First-principles data

Crystal & Space group & System & Method & Remark & Result \\
\hline
RuCo4Ni2 & I4mm & (100) surface, 5.0 Å film & DFT (PBEsol) & doubtful: the cells may differ in a second way, such as a distortion that only some of them made, so their differences needn't come from the stated change & magnetic moment 1.18 μB per atom \\
gallium aluminum nitride (Ga₃AlN₄) & No. 8 & (010) surface, 4.7 Å thick film & DFT (PBEsol) & - & surface energy 2.10 J/m² \\
Rh-Ni-Al compound RhNiAl₂ & No. 225 & (110) surface, 4.1 Å thick film & DFT (PBEsol) & - & surface energy 1.90 J/m² \\
Au₆GeBi₂ & No. 164 & - & DFT (r2SCAN) & doubtful: it includes the strain energy of another functional's geometry & formation energy 0.10 eV per atom \\
Mg-Pd-Al compound Mg₂PdAl & No. 194 & (0001) surface, 8.6 Å thick film & rev-vdW-DF2 & - & density of states within about 0.2 eV of the Fermi level 0.320 states/eV per atom \\
Sc-Fe-Al compound Sc₁₂FeAl₃ & No. 123 & neutral Fe_Sc center (site 2 of 5), 32 atoms per supercell, pure elements as reference & optB88-vdW & doubtful: it includes the strain energy of another functional's geometry & formation energy 0.86 eV \\
Li2CuO2 & C2/m & - & PBEsol+DMFT & - & largest lasting moment of a d shell in the paramagnet 0.834 μB; largest instantaneous moment of a d shell 0.932 μB \\
Y-Ir compound YIr₂ & No. 194 & Ta_Y center, dopant: Ta, 25% & TM & - & density of states within about 0.4 eV of the Fermi level 0.697 states/eV per atom \\
Sc2I3 & C2/m & Ti substituting for Sc (4-fold site), 12.5% Ti & rVV10 & - & net spin moment of the cell 1 μB; largest spin moment on one atom 0.862 μB \\
lanthanum yttrium aluminum carbide (LaY₂AlC) & No. 10 & Ba_La center, 1/6 substitution & DFT (r2SCAN) & - & substitution energy 1.84 eV \\
Y-Co-Al compound YCoAl₂ & - & slab model of the (001) surface, ca. 14 Å thick, outermost aluminum exchanged for germanium & DFT-LDA & - & calculated band gap 0.00 eV \\
W-Pt compound WPt₅ & No. 155 & (101̄0) surface, 5.5 Å thick film & DFT (PBEsol) & - & mean distance to the nearest neighbour 2.536 Å; distance between the film's outermost nuclei 4.315 Å; shortest distance between two atoms 2.422 Å \\